tetragonal ordered Mg₀.₅Cd₀.₂₅Zn₀.₂₅O [No. 99], -3% biaxial strain in the (001) plane by B3LYP -> calculated minimum direct band gap 3.374 eV
wurtzite H₄NF, at 3 GPa by TPSSh -> calculated minimum direct band gap 8.029 eV
orthorhombic RbKPdBr₄ [No. 47], +1.12% shear strain between [001] and [100] by HSE06 -> calculated minimum direct band gap 2.637 eV
orthorhombic BeCd₄Se₃Te₂ [No. 44] by HSE06 -> calculated energy gap 1.39 eV
hexagonal Eu₂PdCuP₂ [No. 187] by PBEsol -> magnetic moment 2.25 μB/atom
tetragonal ordered HgS₀.₇₅Se₀.₂₅ [No. 139] by optB88-vdW -> mean atomic volume 22.7 Å³ per atom
orthorhombic AlRuGa [No. 63], on the lattice of MgRuGa by r2SCAN -> mean nearest-neighbour distance 2.570 Å, avg. NN distance at the Al site (14 neighbors) 2.925 Å
cubic antiperovskite Ca₃GeO [No. 221] by BEEF-vdW -> lowest zone-center optical phonon frequency (negative if imaginary) 85.91 1/cm
rhombohedral PtP₂O₂ [No. 166], at 3 GPa by rVV10 -> calculated energy gap 0.00 eV
MgZnSc4O8 [R3m] by PET-MAD-S 1.6 (machine-learned potential) -> lowest zone-center optical phonon frequency (negative if imaginary) 143.9 1/cm, average lattice thermal conductivity at 300 K 13.43 W/m·K, κL (⊥ c, 300 K) 13.63 W/m·K, lattice thermal conductivity in the c direction at 300 K 13.04 W/m·K, orientation-averaged phonon thermal conductivity at 300 K for isotopically pure material 13.61 W/m·K
monoclinic AgIn₂Ga₃S₄Se₄ [No. 3] by HSE06 -> frequency of the highest optical mode at Γ in the computed cell 348.1 1/cm, ΔH_mix relative to AgIn₅S₄Se₄ (P-42m) and AgGa₅S₄Se₄ (P-42m) 10.33 meV per atom
CuAl4 [P-6m2] by HSEsol -> calculated energy gap 0.00 eV
monoclinic ScAg₃As₂O₈ [No. 12], at 6 GPa by M06-2X -> calculated energy gap 6.15 eV
trigonal HfVInN [No. 164], on the lattice of HfTiInN by HSE06 -> calculated energy gap 0.00 eV
hexagonal Ti₆InGe [No. 187] by HISS -> DOS within ~0.2 eV of EF 0.434 states/eV per atom
GeC [R-3m], -0.5% biaxial strain in the (0001) plane by PET-OMat-S (machine-learned potential) -> mean atomic volume 12.4 Å³ per atom